Simulation summary

GeSeS in #15 by r2SCAN+D4 -> atomic volume 26.2 Å³ per atom
CaSn3F12 in #12 by r2SCAN -> atomic volume 18.4 Å³ per atom
hafnium triselenide in #11 by r2SCAN+rVV10 -> atomic volume 23.6 Å³ per atom
Ba2HfSiO6 in Fm-3m by r2SCAN -> atomic volume 12.4 Å³ per atom